First-principles data

According to r2SCAN, the As vacancy at the Ga core of the 60° perfect dislocation in gallium arsenide GaAs (#216) (Burgers vector 1/2⟨110⟩, line along ⟨110⟩, glide plane (111), core structure: glide set, with a 5/7 ring and a single period, one defect per 16.0 Å of line) (remark: not checked against measurements) has a Fermi level above the bulk VBM at which the defect in the bulk changes between charge states +1 and -1 of 0.57 eV and a Fermi level above the bulk VBM at which the defect in the bulk changes between charge states -1 and -3 of 0.81 eV.

At the r2SCAN level, N-site vacancy at the core of an a-type threading edge dislocation in gallium nitride GaN (#186) (Burgers vector 1/3⟨11-20⟩, line along [0001], glide plane (1-100), core structure: 8 ring, one defect per 10.4 Å of line) (remark: not checked against measurements) shows a charge transition level ε(+1/-1) at the dislocation core, relative to the bulk VBM of 1.24 eV.

At the r2SCAN level, Ge_B substitutional defect at a 30° Shockley partial with As core in BAs (#216) (Burgers vector 1/6⟨112⟩, line along ⟨110⟩, glide plane (111), core structure: glide set, with its core atoms paired along the line, one defect per 13.5 Å of line) (remark: not checked against measurements; includes the potential of a charged line, which depends on the cell) shows a charge transition level ε(+1/-1) at the dislocation core, relative to the bulk VBM of 0.50 eV.

At the HSE06 on r2SCAN geometries level, Fe on Al's site at the perfect basal screw dislocation in AlN (P63mc) (Burgers vector 1/3⟨11-20⟩, line along ⟨11-20⟩, core structure: shuffle set, in the middle of a six-membered ring, one defect per 12.4 Å of line) (remark: not checked against measurements) shows a Fermi level above the bulk VBM at which the defect in the bulk changes between charge states 0 and -1 of 3.36 eV.

At the HSE06 on r2SCAN geometries level, Cu interstitial at the P-core Lomer dislocation in gallium phosphide GaP (#216) (Burgers vector 1/2⟨110⟩, line along ⟨110⟩, glide plane (001), core structure: 5/7 ring, one defect per 15.4 Å of line) (remark: not checked against measurements; includes the potential of a charged line, which depends on the cell; the crystal between the cell's cores is strongly sheared) shows a charge transition level ε(+1/-1) at the dislocation core, relative to the bulk VBM of 0.95 eV.